Simulation summary

[r2SCAN+U] tusionite (MnSn(BO3)2), (10-14) slab: E_surf = 1.0 J/m²
[RPBE] WBe12 [I4/mmm, no. 139] (remark: −0.62 eV and −0.79 eV on other faces): E_ad of H using RPBE = -0.97 eV